## 2H-MoTe2 (P63/mmc) with a substitutional Ta_Mo density of 4.1×10²⁰ cm⁻³ (3.12% of the Mo sublattice), layered bulk crystal, periodically repeated neutral dopants, lattice parameters fixed at the undoped r2SCAN+rVV10 values
r2SCAN+rVV10 results
remark: not checked against measurements; rough, as the carriers share unlike valleys
mean stress-free linear lattice strain: -0.009 %
eigenstrain along the c axis: -0.453 %
lattice strain ε_⊥c for an unconstrained cell: 0.212 %
(Δa/a)/N_dopant: -0.23 Å3
calculated lattice-strain component of ΔE_g upon doping: -0.029 eV